formula & symmetry & case & functional & electronic density of states near the Fermi level (within about 0.4 eV) [states/eV per atom] & direction-averaged in-plane stress σ$_{ip}$ (positive for tension) [GPa] \\
\hline
Sn$_7$Si$_5$ & P3m1, trigonal & under biaxial strain of -2% in the (0001) plane & PBE & 0.156 & -2.007 \\